Simulation summary

| Crystal | Symmetry | Case | Theory | Remark | Result |
|---|---|---|---|---|---|
| aqueous [Ti(H3SiO4)(OH)2(H2O)3]⁺ | - | distorted octahedral, singlet, ligand bound by 1 O, protonated at O ×3; ligand, in any protonation state: silicate | B3LYP-D4/C-PCM with no outer waters | - | highest harmonic wavenumber 3827 cm-1 |
| CH3C(CH2)C(CH2)CH2 adsorbed on Ru(10-15) | - | - | r²SCAN+rVV10//rev-vdW-DF2 | the same calculation in rev-vdW-DF2 missed its lab check | formation energy (against CH4(g) and H2(g)) 3.38 eV |
| monoclinic As2Se3 | P21/c | Mo on As's site, on the 4e site with 3 Se neighbours at a mean 2.43 Å | r²SCAN+rVV10 with HSE06 band edges | a lower state may be missing; a charge may not be stable | highest stable charge 2 e; lowest stable charge -2 e |
| otherwise H-covered Ge (001)-2×1 surface with +1.5% in-plane lattice strain | - | reaction Cl* + H* → HCl(g) (recombinative desorption) at neighbouring atoms of two dimers in one row (Ge-Cl and Ge-H), surface cell area 2.64 nm² | r²SCAN+rVV10 | - | zero-point correction to the reaction energy (to the separated products) -0.06 eV |